{"compound": "CaMg2(PO4)2", "space_group": "#147", "method": "r2SCAN", "E_form [eV per atom]": -2.92}